Crystal  Method  Remark  Base-10 logarithm of the desorption rate constant in s⁻¹ at 200 °C  Base-10 logarithm of the desorption rate constant in s⁻¹ at 300 °C  Base-10 logarithm of the desorption rate constant in s⁻¹ at 400 °C
SiH3N(CH3)2/C54-TiSi2(111) (Si-terminated)  detailed balance with unit sticking on rev-vdW-DF2  this method missed its lab check on binding energies; some starts fell apart, so it may be short-lived  7.6  9.4  10.7
atomic Cl adsorbed on Ni/Si-terminated NiSi(010) (axes b < a < c)  detailed balance with unit sticking on rev-vdW-DF2  this method missed its lab check on binding energies  -23.9  -17.3  -12.7
Si(CH3)3(OH)/Mo(110) adsorption system  detailed balance with unit sticking on r2SCAN+rVV10//rev-vdW-DF2  the same calculation in rev-vdW-DF2 missed its lab check on binding energies  4.9  6.9  8.3
adsorbed CH3CHNCH3 on the Ru/Si-terminated (110) surface of CsCl-type RuSi  detailed balance with unit sticking on optB88-vdW//rev-vdW-DF2  the same calculation in rev-vdW-DF2 missed its lab check on binding energies  5.7  7.5  8.8
Al(CH3)2Cl on Al-terminated Al3Ti(110)  detailed balance with unit sticking on optB88-vdW//rev-vdW-DF2  the same calculation in rev-vdW-DF2 missed its lab check on binding energies; an adsorbate has partly split; some starts fell apart, so it may be short-lived  6.8  8.5  9.7
SiCl2I2* on Si-terminated TiSi(210) (cell axes b < c < a)  detailed balance with unit sticking on optB88-vdW//rev-vdW-DF2  the same calculation in rev-vdW-DF2 missed its lab check on binding energies; an adsorbate has partly split; some starts fell apart, so it may be short-lived  -5.0  -1.2  1.4
NH3* on the Ni-terminated δ-Ni2Si(100) surface (axes b < a < c)  detailed balance with unit sticking on RPBE//rev-vdW-DF2  the same calculation in rev-vdW-DF2 missed its lab check on binding energies  7.4  8.7  9.6
N2O/W(110) adsorption system  detailed balance with unit sticking on RPBE//rev-vdW-DF2  the same calculation in rev-vdW-DF2 missed its lab check on binding energies; some starts fell apart, so it may be short-lived  12.8  13.1  13.4